Calculated properties

ideal RhAl crystal with the CsCl structure, pulled normal to (111) at 0 K with the lateral lattice held and no shear, in its smallest cell, which allows no slip, tension positive / PBEsol / stress along the loading direction at 18% strain: 28.8 GPa / stress along the loading direction at 21% strain: 29.7 GPa / stress along the loading direction at 24% strain: 30.2 GPa / stress along the loading direction at 27% strain: 30.3 GPa / stress along the loading direction at 27.75% strain: 30.3 GPa / stress along the loading direction at 28.5% strain: 30.3 GPa
the Σ35 (513)[11-2] symmetric tilt grain boundary in fcc Cu, pulled along its normal at 0 K with the lateral lattice held, 40-site bicrystal 4.4 Å across at its narrowest with boundaries 12 Å apart, 450 eV cutoff, strain counted from the clean bicrystal's length, tension positive / RPBE (remark: not fully relaxed) / stress along the loading direction at 21% strain: 9.6 GPa
interstitial O at the (11-21)[1-100] symmetric tilt grain boundary in hcp Ti, one O atom per 0.25 nm² of boundary, pulled along its normal at 0 K with the lateral lattice held, 36-site bicrystal 5.1 Å across at its narrowest with boundaries 13 Å apart, strain counted from the clean bicrystal's length, tension positive / r2SCAN (remark: a lower structure of the boundary may exist; the cell's two boundaries interact; the boundary hardly binds this guest, so it's unlikely to reach this coverage; a rearranged structure's, as it has already given way in part) / stress along the loading direction at 30% strain: 17.9 GPa